Simulation summary

Calculations on Tl replacing Cd (Tl_Cd) in a sheet of CdBr2 (1 of 12 replaced) with DFT-LDA (remark: doubtful: it includes the strain energy of another functional's geometry) yield a substitution energy of 1.33 eV.
With HSE, we obtain for a (101)-oriented PdSn4 surface (space group P4/nbm) (d_slab = 8.5 Å) (remark: doubtful: it includes the strain energy of another functional's geometry) a specific surface energy of 0.49 J m-2.
With r²SCAN, we obtain for neutral S on the Se site (S_Se) in a sheet of SnSSe (24-site supercell, all Δμ = 0 relative to the elemental phases) a defect formation energy of -0.13 eV.
Calculations on Zr replacing Sc (Zr_Sc) in Sc2Hf2Co3 (space group R-3m) (1 of 8 replaced) with GGA-PBEsol yield a substitution energy of 0.20 eV.
With HSE, we obtain for Cu substituting for Sc in rock-salt ScS (space group Fm-3m) (1 in 16) (remark: doubtful) a substitution energy of 2.26 eV.
Calculations on AlGa2Se3 (space group P-1) with rVV10 (remark: doubtful: it relaxed to a cell whose proportions differ from the given one's by over 8%) yield a me* of 0.10 m_0.
With r²SCAN, we obtain for K replacing Sr (K_Sr) in BaSr4Ca4 (space group I4/mmm) (1 of 12 replaced) a lattice parameter along the a axis of 12.53 Å, a c-axis lattice parameter of 5.913 Å, a ⟨dNN⟩ (dopant site, 12-fold coordination) of 4.208 Å and a lattice volume change on a per-atom basis of 0.612 %.
Calculations on C substituting for N (site 1 of 7) in Ta3Nb4N7 (space group Amm2) (7.14% C) with HSE12 yield an electronic DOS in a window of about ±0.4 eV centered on the Fermi energy of 0.145 states/eV per atom.